Simulation summary

| compound | system | method | isotropic hyperfine parameter A_iso of ¹⁴N [MHz] | nitrogen-14 anisotropic hyperfine parameter (A∥ − a)/2 [MHz] | ¹⁴N nuclear quadrupole coupling constant [MHz] | Voronoi atomic spin population ρ [electrons] |
|---|---|---|---|---|---|---|
| β-silicon nitride | substitutional gold on the silicon site, charge +1, spin 1, about C1 symmetry, nucleus: N with 2 Si at 1.69 to 1.70 Å and 1 Au at 2.14 Å, 3.14 Å from the atom with the most spin | PBEsol on HSE06 geometries | 15.5 | 6.50 | 2.99 | 0.342 |